First-principles data

We ran r2SCAN molecular dynamics on a recoiling Te atom in Sb2Te3 (tetradymite structure, bonded to 6 Sb, 140-atom cell at 0 K, at r2SCAN+rVV10's lattice, kicked about 3° off [10-10], 36° from pointing at a bonded neighbour, on a line that passes 1.9 Å from the Sb atom 2.6 Å ahead, one trajectory after a recoil of 10.9 eV) and found that its PKA kinetic energy at t = 82.1 fs is 2.01 eV, its PKA kinetic energy at t = 118.16 fs is 0.35 eV, its PKA kinetic energy at t = 178.16 fs is 0.19 eV, its PKA kinetic energy at t = 260.66 fs is 0.70 eV, its PKA kinetic energy at t = 395.59 fs is 1.44 eV and its PKA kinetic energy at t = 590.59 fs is 0.16 eV.

When a PKA on the Ga sublattice of GaP in F-43m (144-atom simulation box at 0 K, one trajectory at recoil energy 14.3 eV, 4 bonded P neighbours, knock-on direction tilted approx. 3° from [110] and 38° from the direction towards one of them, Ga atom 3.9 Å forward along the recoil axis and 0.2 Å off it) is calculated with r2SCAN molecular dynamics, the PKA kinetic energy at t = 59.74 fs is 2.23 eV, the PKA kinetic energy at t = 88.52 fs is 1.15 eV, the PKA kinetic energy at t = 131.21 fs is 0.26 eV, the PKA kinetic energy at t = 195.5 fs is 0.05 eV, the PKA kinetic energy at t = 289.42 fs is 0.01 eV and the PKA kinetic energy at t = 435.51 fs is 0.03 eV.

When a PKA on the N sublattice of BN (hexagonal BN structure, bonded to 3 B, 192-atom cell at 0 K, at r2SCAN+rVV10's lattice, kicked about 3° off [-1010], 3° from pointing at a bonded neighbour, on a line that passes 0.1 Å from the B atom 1.4 Å ahead, one trajectory after a recoil of 88.7 eV) is calculated with r2SCAN molecular dynamics, the PKA kinetic energy at t = 2.27 fs is 42.82 eV, the PKA kinetic energy at t = 3.75 fs is 2.99 eV, the PKA kinetic energy at t = 5.07 fs is 1.13 eV, the PKA kinetic energy at t = 7.7 fs is 1.43 eV, the PKA kinetic energy at t = 11.78 fs is 2.93 eV and the PKA kinetic energy at t = 17.43 fs is 5.46 eV.

When a PKA on the Al sublattice of AlSb in F-43m (one 15.7 eV recoil event along [1 1 0.17] in a 144-atom cell at 0 K, 4-fold coordinated by Sb, launched 28° from the vector to a bonded neighbour, initial line of flight passing 0.5 Å from the Al atom 4.3 Å ahead) is calculated with r2SCAN molecular dynamics, the PKA kinetic energy at t = 404.86 fs is 0.06 eV, the PKA kinetic energy at t = 609.39 fs is 0.63 eV, the PKA kinetic energy at t = 914.48 fs is 0.06 eV and the PKA kinetic energy at t = 1365.79 fs is 0.02 eV.

When a PKA on the O sublattice of InGaZnO4 (layered Ga/Zn-ordered structure (b < a < c), 1 Ga + 3 In bonded neighbours, 182-atom box, T = 0 K, kick [-1 0.49 -0.37], 60° off the nearest bond direction, miss distance 0.8 Å to the Zn atom 3.7 Å ahead, single 20.6 eV run) is calculated with r2SCAN molecular dynamics (remark: may be off, as a trajectory didn't conserve energy well), the PKA kinetic energy at t = 28.47 fs is 4.59 eV, the PKA kinetic energy at t = 41.26 fs is 1.15 eV, the PKA kinetic energy at t = 63.08 fs is 0.75 eV, the PKA kinetic energy at t = 92.71 fs is 0.09 eV, the PKA kinetic energy at t = 139.7 fs is 0.15 eV and the PKA kinetic energy at t = 209.96 fs is 0.00 eV.

We ran r2SCAN molecular dynamics on a recoiling Mo atom in MoS2 (2H polytype, bonded to 6 S, 150-atom cell at 0 K, at r2SCAN+rVV10's lattice, kicked along [1 -0.71 -0.29 -0.73], 24° from pointing at a bonded neighbour, on a line that passes 1.0 Å from the S atom 2.2 Å ahead, one trajectory after a recoil of 20.6 eV) and found that its PKA kinetic energy at t = 70.85 fs is 3.37 eV, its PKA kinetic energy at t = 100.66 fs is 1.28 eV, its PKA kinetic energy at t = 155.01 fs is 0.91 eV, its PKA kinetic energy at t = 227.6 fs is 0.33 eV, its PKA kinetic energy at t = 341 fs is 0.11 eV and its PKA kinetic energy at t = 509.85 fs is 0.12 eV.

When a PKA on the N sublattice of Si2N2O (sinoite structure, c < b < a, PKA bonded to 3 Si, 200-atom supercell, 0 K, recoil away from a neighbor about 3° off their bond axis, 60° from the direction to a bonded neighbor, 14° from the c axis, impact parameter 1.1 Å with the N atom 2.5 Å ahead, single trajectory, PKA energy 15.7 eV) is calculated with r2SCAN molecular dynamics, the PKA kinetic energy at t = 2.29 fs is 14.15 eV, the PKA kinetic energy at t = 3.83 fs is 12.30 eV, the PKA kinetic energy at t = 5.42 fs is 10.40 eV, the PKA kinetic energy at t = 8.02 fs is 7.79 eV, the PKA kinetic energy at t = 12.06 fs is 4.50 eV and the PKA kinetic energy at t = 17.18 fs is 2.27 eV.

We ran r2SCAN molecular dynamics on a PKA on the Ga sublattice of ordered In0.5Ga0.5As (CuAu-type ordered zinc blende, 4-fold As coordination, 144-atom cell, T = 0 K, PKA direction [0.79 -1 -0.08] at 30° to the closest bond, passing 0.6 Å from the Ga atom 4.1 Å ahead, one MD run, PKA energy 13.1 eV) and found that its PKA kinetic energy at t = 6.77 fs is 12.29 eV, its PKA kinetic energy at t = 8.7 fs is 11.71 eV, its PKA kinetic energy at t = 12.72 fs is 9.96 eV, its PKA kinetic energy at t = 17.13 fs is 7.68 eV, its PKA kinetic energy at t = 27.78 fs is 5.56 eV and its PKA kinetic energy at t = 39.45 fs is 4.94 eV.